Calculated properties

In experiments on SiO2 (amorphous), the electron mass is 0.5 m_e (film, tunnelling effective mass, thermally grown thin oxide, Fowler-Nordheim tunnelling). Within r²SCAN, SiO2 (space group P6422) (+4.5% uniaxial strain along [1-100]) is found to have a conduction-band effective mass of 0.52 m₀.
Within MACE-MPA-0 (machine-learned potential), Li3RuC4 (space group Immm) (remark: doubtful: it relaxed to a cell whose proportions differ from the given one's by over 8%) is found to have a volume of 11.2 Å³/atom.